- NiVSbO6 in Cc, #9: SevenNet-l3i5 (machine-learned potential) (remark: not the ground state) bulk modulus B 43 GPa